## low-cristobalite SiO$_{2}$(101) (single-silanol coverage: 4.9 nm⁻²), band of the bend of OH bonded to Si (mixed with the Si-O stretch of OH bonded to Si; 3 modes per cell) at the reacting site after the step Al-O-H* + HfCl4 → Al-O-HfCl3* + HCl (earlier: AlMe3 monomer binds at O-H and loses Me as CH4, then H2O replaces the grafted group's Me with OH, releasing CH4 (twice)), cell area 1.6 nm²
GGA-PBEsol results
remark: not checked against measurements; the product may have lower forms; rough, from few k-points
IR intensity per cell summed over both in-plane directions: 520 km/mol

## β-Si$_{3}$N$_{4}$(0001) with surface densities of 6.0 nm⁻² for NH$_{2}$ and 6.0 nm⁻² for NH, band of the antisymmetric N-H stretch of weakly hydrogen-bonded NH2 bonded to Si (3 modes per cell) at the reacting site before the step N-H* + Si(nPr)(OMe)3 → N-Si(nPr)(OMe)2* + MeOH, cell area 1.5 nm²
GGA-PBEsol results
remark: not checked against measurements; rough, from few k-points
IR intensity per cell summed over both in-plane directions: 110 km/mol

## Si(100)-p(2×2) (clean, buckled dimers), band of the bend of CH bonded to two C and Hf (mixed with the C-C stretch of CH bonded to two C and Hf; the 3rd highest in wavenumber of 6 such; one mode per cell) at the reacting site after the step HfCp(NMe2)3 → Hf(C5H5)(NMe2)2* + NMe2*, cell area 1.2 nm²
GGA-PBEsol results
remark: not checked against measurements; the product may have lower forms
IR intensity per cell with the field normal to the surface: 0.1 km/mol

## a-InGaZnO$_{4}$ terminated by OH at an areal density of 6.9 nm⁻², band of the Si-O stretch of O bonded to Ga and Si (mixed with the Ga-O stretch of O bonded to Ga and Si; 2 modes per cell) at the reacting site after the step O-H* + O-SiMe2(NMe2)* → (O)2SiMe2* + HNMe2 (earlier: SiMe2(NMe2)2 binds at O-H and loses NMe2 as HNMe2), cell area 1.2 nm²
GGA-PBEsol results
remark: not checked against measurements; one small patch, and a learned potential made the glass; the product may have lower forms; rough, from few k-points
IR intensity per cell summed over both in-plane directions: 1100 km/mol

## hydroxylated α-Al2O3(0001), with 15.3 bridging OH per nm², band of the antisymmetric C-H stretch of CH2 bonded to two C (one mode per cell) at the reacting site after the step Ru(chd)(CO)3 → Ru(chd)(CO)2* + CO (chd = 1,3-cyclohexadiene), 1.4 nm² cell
r²SCAN+rVV10 results
remark: not checked against measurements; the product may have lower forms
IR intensity per cell with the field normal to the surface: 0.1 km/mol

## bare Rh(111), band of the C-H stretch of CH3 bonded to C (mixed with the C-H stretch of CH2 bonded to C and two Rh; the higher in wavenumber of 2 such; one mode per cell) at the reacting site before the step Et* + H* → C2H6 (earlier: C2H6 dissociates at a bond to H), 1.0 nm² cell
rev-vdW-DF2 results
remark: not checked against measurements
IR intensity per cell with the field normal to the surface: 11 km/mol